Simulation summary

the reaction HCOOH* → HCO* + OH* on Mo(110) precovered with 1.7 PhEt per nm², 1.75 nm² cell, PhEt: ethylbenzene; optB88-vdW//rev-vdW-DF2 (remark: the same calculation in rev-vdW-DF2 missed its lab check on clean surfaces' barriers; the search may have missed a lower arrangement of the layer; the clean surface's cell may differ in width); difference in gas-referenced transition-state energy between the covered and clean surfaces (covered − clean) 0.11 eV
dissociation of adsorbed CH3CH2OH into adsorbed CH3CH2O and H on Ru(0001) with 1.3 preadsorbed ethylbenzene molecules per nm², 1.59 nm² cell, PhEt: ethylbenzene; r2SCAN+rVV10//rev-vdW-DF2 (remark: the same calculation in rev-vdW-DF2 missed its lab check on clean surfaces' barriers; the clean surface's cell may differ in width); difference in gas-referenced transition-state energy between the covered and clean surfaces (covered − clean) 0.11 eV